Computed values

Pb$_2$Si$_3$C$_3$Sn$_2$ (R3m, No. 160) by LDA -> density of states within about 0.2 eV of the Fermi energy 0.345 states/eV per atom
HfWCN (P3m1, No. 156), cell parameters taken from HfNbCN by PBEsol -> density of states within about 0.2 eV of the Fermi energy 0.497 states/eV per atom, Fermi-surface average of v$_F$ 4.193 10⁵ m/s
Pb$_2$GaVO$_6$ (P4/mmm, No. 123) by vdW-DF-cx (remark: doubtful) -> density of states within about 0.2 eV of the Fermi energy 0.042 states/eV per atom
SrCuSb (P6$_3$/mmc, No. 194), +3% equibiaxial strain in (0001) by PBEsol+D3(BJ) -> density of states within about 0.2 eV of the Fermi energy 0.032 states/eV per atom
NbMoN2 (P-3m1), at 10 GPa by WC -> density of states within about 0.2 eV of the Fermi energy 0.378 states/eV per atom, Fermi-surface average of v$_F$ 6.303 10⁵ m/s
MnCoAlSi (F$\bar{4}$3m, No. 216), uniaxial strain ε = +0.75% along [111] by r2SCAN (remark: doubtful) -> density of states within about 0.2 eV of the Fermi energy 0.618 states/eV per atom
PtPdSi$_2$ (Pmn2$_1$, No. 31), under uniaxial strain of +2.4% in the [100] direction, other dimensions fixed by PBEsol -> density of states within about 0.2 eV of the Fermi energy 0.234 states/eV per atom, E$_{strained}$ − E$_{unstrained}$ 6.058 meV atom⁻¹, uniaxial stress (tension positive) 5.339 GPa
BaZnVO4 (I4mm, No. 107) by PBEsol -> density of states within about 0.2 eV of the Fermi energy 0.385 states/eV per atom
CSi$_3$ (R3m, No. 160), +1.2% equibiaxial strain in (0001) by GFN1-xTB (tight binding) -> density of states within about 0.2 eV of the Fermi energy 0.072 states/eV per atom, E$_{strained}$ − E$_{unstrained}$ 2.684 meV atom⁻¹, direction-averaged in-plane stress σ$_{ip}$ (positive for tension) 2.361 GPa
Ta2ZnSi (Pmmm), on the lattice of Ta2ZnGe by PBE -> density of states within about 0.2 eV of the Fermi energy 0.463 states/eV per atom
LaZn (Pm$\bar{3}$m, No. 221) by PBEsol -> density of states within about 0.2 eV of the Fermi energy 0.997 states/eV per atom, Fermi-surface average of v$_F$ 4.430 10⁵ m/s, G$_{Hill}$ 27.27 GPa, E$_{VRH}$ 69.89 GPa, single-crystal elastic constant C11 73.98 GPa, single-crystal elastic constant C12 42.97 GPa
YRu3SnSi (P-6m2), +1.2% biaxial strain in the (0001) plane by PBE -> density of states within about 0.2 eV of the Fermi energy 0.955 states/eV per atom, spin polarization near the Fermi level -15.10 %, max. atomic spin moment m$_s$ 0.198 μ_B, E$_{strained}$ − E$_{unstrained}$ 3.484 meV atom⁻¹, direction-averaged in-plane stress σ$_{ip}$ (positive for tension) 2.566 GPa
copper(I) tetrathiophosphate (Pm, No. 6), +0.8% equibiaxial strain in (001) by rVV10 -> density of states within about 0.2 eV of the Fermi energy 0.412 states/eV per atom
Cu$_2$ZnSnO$_4$ (P4mm, No. 99), under 1.5 GPa pressure by LDA -> density of states within about 0.2 eV of the Fermi energy 0.306 states/eV per atom
NiCuIn (P3m1, No. 156) by r²SCAN+rVV10 -> density of states within about 0.2 eV of the Fermi energy 0.489 states/eV per atom, Fermi-surface average of v$_F$ 5.957 10⁵ m/s
In$_2$NP (P4/mmm, No. 123) by PBEsol -> density of states within about 0.2 eV of the Fermi energy 0.400 states/eV per atom, Fermi-surface average of v$_F$ 5.119 10⁵ m/s